Task: estimate the LAK on r2SCAN geometries result for an H atom (neighbours Ga at 1.60 Å (which has 3 O), Zn at 1.93 Å (3 O); nearest O at 2.69 and 2.72 Å) at an O vacancy holding two H (charge +1; as two H on metals; the missing O was bonded to 2 Ga and 2 Zn; nearest metals Ga at 1.8 Å, Zn at 2.1 Å, Ga at 2.7 Å, Zn at 3.0 Å and Zn at 3.6 Å) in reduced-density amorphous InGaZnO4 (ρ = 5.24 g cm⁻³) (remark: a learned potential made the glass; the structure isn't a minimum in HSE06; this form is never the stable one in HSE06).
Answer: ¹H a_iso 6.2 MHz, ¹H HFCC (smallest-magnitude principal component) 4.7 MHz, middle eigenvalue of the ¹H hyperfine matrix (ordered by magnitude) 4.9 MHz and principal value of A(¹H) with the largest magnitude 9.1 MHz

Q: What does HSE06 ΔSCF on r2SCAN geometries give for F on O's site next to a vacancy of O in β-Ga2O3 [C2/m] (charge +1, on the O site with 3 Ga at 1.84 to 1.94 Å, atom: Ga with 2 O at 1.87 to 1.89 Å, 1 F at 2.05 Å and 1 Ga at 2.49 Å, 1.5 Å from the defect) (remark: such values missed their lab check, which had only other elements)?
A: The Ga 2p binding energy shift with respect to the corresponding site in the pristine bulk is 0.48 eV and the Ga 2p binding energy minus its site-averaged value in the defect-free lattice is 0.53 eV.